bare Cu(111), reaction CoCp(CO)2 → Co(C5H5)(CO)* + CO* (CoCp(CO)2 = dicarbonyl(cyclopentadienyl)cobalt) at a full inhibitor layer of butanethiol (bound by BuSH → C4H9S* + ½ H2; 6.1 per nm²), less one molecule per cell,, 1.48 nm² cell by optB88-vdW//r2SCAN+rVV10 (remark: not checked against measurements; the top may be a constrained point on the way into the layer) → transition-state energy (relative to the separated reactants) 1.30 eV, activation barrier (from the adsorbed state) 1.95 eV, shift of the transition-state energy by the inhibitor (inhibited less uninhibited surface, each at its best site) 1.93 eV
a-HfO2 slab with 6.7 surface OH per nm², reaction [C4H10O3Si]H* + Hf(NMe2)4 → [C4H10O3Si]Hf(NMe2)3* + HNMe2 (Hf(NMe2)4 = tetrakis(dimethylamido)hafnium) at a full inhibitor layer of butyltrihydroxysilane (bound by Si(nBu)(OH)3 + OH* → SiC4H11O3* + H2O; 4.2 per nm²), lateral cell area 1.19 nm², under 10 Pa of gas by transition-state theory on r2SCAN+rVV10 (remark: not checked against measurements; one patch of a glass that a learned potential made; the reference layer relaxed to a lower form; with estimated vibrations) → log10 of the net rate per site in s⁻¹, ignoring competing reactions (150 °C) -1.5, log10 of the net rate per site in s⁻¹, ignoring competing reactions (250 °C) -2.3, log10 of the net rate per site in s⁻¹, ignoring competing reactions (350 °C) -2.9
bare W(110) surface, reaction [C6H6N]* + MoF6 → F* + [C6H6N]MoF5* at a full inhibitor layer of aniline (bound by aniline → C6H6N* + ½ H2; 2.7 per nm²), 1.48 nm² periodic slab model by r2SCAN+rVV10 (remark: not checked against measurements) → reaction energy (from the separated reactants to the adsorbed products) -2.11 eV
bare Ru(0001), reaction HfCp2Me2 → C12H15Hf* + H* (by C-H scission; HfCp2Me2 = bis(cyclopentadienyl)dimethylhafnium) at a full inhibitor layer of acetic acid (bound by AcOH → C2H3O2* + ½ H2; 7.6 per nm²), 1.57 nm² cell, gas at 10 Pa by transition-state theory on rev-vdW-DF2//r2SCAN+rVV10 (remark: not checked against measurements; a surface atom is drawn up, over an unknown barrier; from a constrained structure, not a true saddle; the inhibitors move aside, over an unknown barrier; with estimated vibrations) → log10 of the rate constant of the reaction from the adsorbed state in s⁻¹ (250 °C) -45.2
clean TiN(100), reaction [C5H7O2]* + Mo(CO)6 → [C5H7O2]Mo(CO)5* + CO at a full inhibitor layer of acetylacetone (enol) (bound by Hacac → C5H7O2* + ½ H2; 3.4 per nm²), less one molecule per cell,, lateral cell area 1.78 nm², under 10 Pa of gas by transition-state theory on rev-vdW-DF2//r2SCAN+rVV10 (remark: not checked against measurements; from a constrained structure, not a true saddle; with estimated vibrations) → log10 of the rate constant of the reaction from the adsorbed state in s⁻¹ (250 °C) -11.8
SiOCH, modeled as methylated amorphous SiO2 with 2.8 Si-CH3 and 1.4 OH per nm², reaction [C4H9O3P]H* + Ru(EtCp)(dmpd) → [C4H9O3P]Ru(EtCp)* + Hdmpd (Ru(EtCp)(dmpd) = (2,4-dimethylpentadienyl)(ethylcyclopentadienyl)ruthenium) at a full inhibitor layer of butylphosphonic acid (bound by BuPO3H2 + OH* → PC4H10O3* + H2O; 0.7 per nm²), lateral cell area 1.45 nm², under 10 Pa of gas by transition-state theory on ωB97M-V//r2SCAN+rVV10 (remark: not checked against measurements; from a constrained structure, not a true saddle; one patch of a glass that a learned potential made; the slab may have a lower form; the top may be a constrained point on the way into the layer; with estimated vibrations) → log10 of the net rate per site in s⁻¹, ignoring competing reactions (150 °C) -11.0, log10 of the net rate per site in s⁻¹, ignoring competing reactions (250 °C) -9.1, log10 of the net rate per site in s⁻¹, ignoring competing reactions (350 °C) -7.8